Simulation summary

Q: What does r²SCAN+rVV10 with HSE06 band edges give for monolayer GeSe on Td-WTe2 (remark: this method failed a lab check: a barrier's change between two contacts, against spectra)?
A: The E_c − E_F at the interface is 1.43 eV and the E_F − E_v at the interface is 0.444 eV.

Task: estimate the r²SCAN+rVV10 with HSE06 band edges result for the Ru (10-10)/ML MoS2 junction (remark: this method failed a lab check: a barrier's change between two contacts, against spectra).
Answer: E_c − E_F at the interface 0.822 eV and E_F − E_v at the interface 1.26 eV

Task: estimate the r²SCAN+rVV10 with HSE06 band edges result for cubic PdGa (110) on cubic GaP (110) (remark: this method failed a lab check: a barrier's change between two metals on one substrate).
Answer: E_c − E_F at the interface 1.63 eV and E_F − E_v at the interface 0.587 eV

Task: estimate the r²SCAN+rVV10 with HSE06 band edges result for Pm-3m NdZn(111) on Fm-3m K2O(111) (remark: this method failed a lab check: a barrier's change between two metals on one substrate; 4f levels left out).
Answer: E_c − E_F at the interface 0.912 eV and E_F − E_v at the interface 2.30 eV

Task: estimate the r²SCAN+rVV10 with HSE06 band edges result for W (110) [Im-3m] on rhombohedral B6P (01-12) (remark: this method failed a lab check: a barrier's change between two metals on one substrate).
Answer: E_c − E_F at the interface 1.22 eV and E_F − E_v at the interface 1.98 eV

Task: estimate the r²SCAN+rVV10 with HSE06 band edges result for Fd-3m Fe3O4(111) on P63/mmc AgCoO2(0001) (remark: this method failed a lab check: a barrier's change between two metals on one substrate).
Answer: E_c − E_F at the interface 1.50 eV and E_F − E_v at the interface 1.29 eV

Q: What does r²SCAN+rVV10 with HSE06 band edges give for P-3m1 PtSe2(0001) on P21/c HfO2(10-1) (remark: this method failed a lab check: a barrier's change between two metals on one substrate)?
A: The E_c − E_F at the interface is 3.34 eV and the E_F − E_v at the interface is 2.33 eV.

Task: estimate the r²SCAN+rVV10 with HSE06 band edges result for Pm-3m ThRh3(111) on Pnma Ca2Ge(100) (remark: this method failed a lab check: a barrier's change between two metals on one substrate).
Answer: E_c − E_F at the interface 0.230 eV and E_F − E_v at the interface 0.464 eV

Q: What does r²SCAN+rVV10 with HSE06 band edges give for cubic TaC (100) on cubic Lu2O3 (100) (remark: this method failed a lab check: a barrier's change between two metals on one substrate)?
A: The E_c − E_F at the interface is 1.83 eV and the E_F − E_v at the interface is 3.88 eV.

Task: estimate the r²SCAN+rVV10 with HSE06 band edges result for cubic HfC (100) on tetragonal Nd2O2Te (103) (remark: this method failed a lab check: a barrier's change between two metals on one substrate; 4f levels left out).
Answer: E_c − E_F at the interface 1.46 eV and E_F − E_v at the interface 0.709 eV

Q: What does r²SCAN+rVV10 with HSE06 band edges give for monolayer SnSe2 on Ti(10-10) (remark: the sheet didn't stay whole; this method failed a lab check: a barrier's change between two contacts, against spectra)?
A: The E_c − E_F at the interface is 0.524 eV and the E_F − E_v at the interface is 0.911 eV.

Task: estimate the r²SCAN+rVV10 with HSE06 band edges result for cubic Nb (110) on cubic BAs (110) (remark: this method failed a lab check: a barrier's change between two metals on one substrate).
Answer: E_c − E_F at the interface 1.04 eV and E_F − E_v at the interface 0.719 eV